DFT results

trigonal As₃GaN₄ in #156
functional: WC
theoretical Eg: 0.00 eV

tetragonal FePd in #141, +1% biaxial strain in the (001) plane, other dimensions held
functional: GGA-PBEsol
remark: without LO-TO splitting
highest optical phonon frequency at Γ: 221 cm⁻¹

orthorhombic Sc₄Pd₃AuAg₄ in #44
functional: r²SCAN
average volume per atom: 17.8 Å3/atom

hexagonal SrSb in #194
functional: TM
ΔHf: -0.96 eV atom⁻¹

hexagonal TiZn₃ in #194, on the lattice of ZrZn3
functional: HSE
average DOS within approximately ±0.2 eV of the Fermi level: 0.459 states/eV per atom

GaAlP2 in P-4m2, -0.5% biaxial strain in the (001) plane
functional: GGA-PBEsol
remark: without LO-TO splitting
highest optical phonon frequency at Γ: 436 cm⁻¹

rhombohedral ZnCd₃STe₃ in #160
functional: GGA-PBEsol
remark: doubtful: the gap is so narrow that the bands may be inverted
hole effective mass mh* harmonically averaged over directions: 0.126 m₀

tetragonal SrCuBiF in #129
functional: HSE
average DOS within approximately ±0.2 eV of the Fermi level: 0.187 states/eV per atom

tetragonal Zr₂AgSi in #123
functional: WC
average volume per atom: 18.0 Å3/atom

monoclinic Sr₂PbS₄ in #11
functional: r2SCAN+rVV10
hole effective mass mh* harmonically averaged over directions: 0.535 m₀

trigonal MgZn₅Se₄Te₂ in #157
functional: PET-OMat-S+D3(BJ) (machine-learned potential)
elastic stiffness constant C44: 17.72 GPa
Poisson's ratio from the Hill-averaged bulk and shear moduli: 0.325
longitudinal wave speed cL in a polycrystal: 4.065 km s⁻¹
shear sound speed (polycrystalline): 2.070 km s⁻¹
elastic Debye temperature θD: 236.0 K

trigonal LiCaScF₆ in #143
functional: PET-MAD-S 1.6 (machine-learned potential)
Hill shear modulus: 46.49 GPa
VRH-averaged elastic modulus E: 119.9 GPa
elastic stiffness constant C11: 143.9 GPa
elastic stiffness constant C12: 64.82 GPa
elastic stiffness constant C13: 72.32 GPa
elastic stiffness constant C33: 149.3 GPa

monoclinic InAlBP₃ in #8
functional: PET-MAD-S 1.6 (machine-learned potential)
average volume per atom: 18.6 Å3/atom

rhombohedral CdHg₂Zn₂Te₅ in #160
functional: r²SCAN
average volume per atom: 32.6 Å3/atom

tetragonal LaCuSi₃ in #107
functional: vdW-DF2
average DOS within approximately ±0.2 eV of the Fermi level: 0.390 states/eV per atom

L12 ZrPt₃
functional: r²SCAN
average DOS within approximately ±0.2 eV of the Fermi level: 0.158 states/eV per atom
average electron speed at the Fermi level: 3.885 10⁵ m/s